| Formula | Symmetry | Case | Theory | Remark | Result |
|---|---|---|---|---|---|
| gas-phase oxidative addition Ru(cymene) + HI → RuH(cymene)I | - | cymene: p-cymene | r²SCAN-D4//ωB97X-D3(BJ) (ωB97X-V for some structures) | the same calculation in ωB97M-V missed its lab check on activation energies | activation enthalpy at 298 K relative to the separated reactants on the triplet surface -81.4 kJ mol⁻¹ |
| gas-phase reaction Sc(tBu)3 → ScH(tBu)2 + Me2C=CH2 | - | - | PBE0-D3(BJ) | not checked against measurements | ΔH_rxn at 298 K 104.6 kJ mol⁻¹; reaction entropy at 298 K and 1 bar 196 J/(mol K) |
| Ge (Fd-3m) with As on 3.12% of the Ge sites (1.4×10²¹ cm⁻³) | - | periodic array of neutral dopants, at the undoped r2SCAN lattice, no spin-orbit coupling, conduction band edge taken at L | TASK on r²SCAN geometries | the same calculation in HSE06 missed its lab check | band-filling shift of the absorption edge for as many electrons in the rigid bands of the dopant-free host 0.694 eV; optical effective mass for the same electron doping modeled by a rigid Fermi-level shift in the undoped host 0.194 m_0; bare plasma frequency ωp of the pristine host under rigid-band n-type doping to the same carrier density 3.11 eV |
| pair of neutral S and Cd atoms in vacuum | - | lowest state found, a positive value means Cd is the positive end of the dipole | scalar-relativistic r²SCAN | - | net electric dipole at a pair distance of 1.2 Å 1.71 D; net electric dipole at a pair distance of 1.3 Å 2.14 D; net electric dipole at a pair distance of 1.4 Å 2.61 D; net electric dipole at a pair distance of 1.5 Å 3.11 D; net electric dipole at a pair distance of 1.6 Å 3.61 D; net electric dipole at a pair distance of 1.8 Å 4.53 D |
| Ce-doped polar orthorhombic HfO2 (Pca2₁) with Ce on 6.25% of cation sites | - | (111) film, -1% biaxial strain, Hf30Ce2O64 SQS cell, single domain, axis 1 = long axis, axis 3 ∥ P (fluorite reference) | r²SCAN+rVV10 | not checked against measurements | piezoelectric modulus e33 -1.58 C m⁻²; piezoelectric modulus e31 -1.34 C m⁻²; piezoelectric modulus e32 -1.45 C m⁻²; piezoelectric modulus e15 -0.14 C m⁻²; piezoelectric modulus e24 0.67 C m⁻² |
| interstitial H near the interface of SiO2 on the polar faces of 4H-SiC | - | 2.0 Å into the amorphous SiO2 from interface 2, the C face, (000-1), of 4H-SiC against SiO2, bonded to 1 O at charge +1, bonded to 1 C at charge -1 | TASK | one site in one model; shallow levels aren't counted; the H stays a proton, with its electrons on the stack's own atoms; its depth differs with its charge | equilibrium defect charge at EF − EV = 0, referenced to the 4H-SiC valence band 1 e; q(EF = EC), 4H-SiC -1 e |
| otherwise H-covered Si(110) | - | band of the Si-H stretch of SiH bonded to three Si (2 modes per cell) at the reacting site before the step Si2H6(g) → SiH3* + SiH3* (at two bonded surface atoms (bare Ge and bare Ge)), 1.3 nm² cell | rev-vdW-DF2 | not checked against measurements | integrated IR absorption intensity per cell, polarised along the surface normal 21 km/mol |
| clean ruthenium (0001) surface | - | tetrakis(dimethylamido)titanium adsorbed on a full inhibitor layer of bis(dimethylamino)dimethylsilane (bound by SiMe2(NMe2)2 → SiC6H17N2* + ½ H2; 1.9 per nm²), 10 Pa gas pressure, 1.57 nm² cell | transition-state theory on r²SCAN+rVV10 | not checked against measurements; with estimated vibrations | lg θeq for molecular adsorption at 250 °C, with no reactions considered -9.1 |
| gaseous SnF3Cl | - | name: chlorotrifluorotin | ωB97M-V without VV10//ωB97X-D3(BJ) | - | μ 1.56 D |
| Al2Ti | Cmmm | Al vacancy, with the a axis shorter than b | RPBE + transition-state theory with r²SCAN vibrations | the same calculation in r2SCAN missed its lab check on diffusion in compounds | base-10 logarithm of the b-axis defect diffusivity in cm²/s at 300 °C -14.1 |
| cyclic CH(Si)CHCHCHCH adsorbed on the Si-terminated (10-11) surface of hexagonal MoSi2 | - | - | RPBE//rev-vdW-DF2 | the same calculation in rev-vdW-DF2 missed its lab check | E_f [SiH4(g)/CH4(g)/H2(g) reference] 5.82 eV |
| the gas-phase reaction SiH3N(C(CH3)(NCH(CH3)2))(CH(CH3)2) → CH3CH(CH3)NC(CH3)NC(CH3)CH3 + SiH4 | - | - | CCSD(T)//PBE0-D3(BJ) | the same calculation in ωB97M-V missed its lab check on main-group barriers | single-step activation enthalpy at 298 K 233.9 kJ mol⁻¹ |
| V_S+V_S pair on neighbouring sites spanning the layer of free-standing 1T-PtS2 monolayer | - | - | r²SCAN+rVV10 | - | ground-state charge for electron chemical potential at midgap 0.00 e |
| transition state in the aqueous oxidation of the Ge-H bond of GeH2(GeH3)-H (a cluster model of germanium) by H2O2 | - | 3 further explicit waters, etchant at 1 mol/L, one-step oxidation; at this point: Ge-O forms, H-O forms, Ge-H breaks, O-O breaks and 4 H transfers | ωB97M-V/SMD//B3LYP-D4 | probably too high, as this functional overestimates saddles with a long O-O bond | Wiberg bond order between the central Ge and the leaving H 0.59; IAO charge on the central Ge atom 0.34 e; leaving H atom charge (IAO) 0.05 e; forming-bond Ge–O Wiberg index 0.13 |
| MoP | P-6m2 | free-standing 0.84 nm thick (10-10) film, 6 atomic layers, unlike faces with the top one P-terminated, with 9.7 F atoms/nm² adsorbed in an ordered layer on the top face | PBEsol on rescaled r²SCAN geometries | - | DOS at EF per conductor atom 0.681 states/(eV atom) |
| oxygen interstitial (O_i) in a-In-Ga-Zn-O with In:Ga:Zn = 1:3:2 | - | - | HISS | a learned potential made the glass; not checked against measurements, and a related check on crystals missed | transition energy E(0/-2), standard deviation over sites 0.22 eV; SD over sites of the (0/-2) CTL above the VBM 0.23 eV |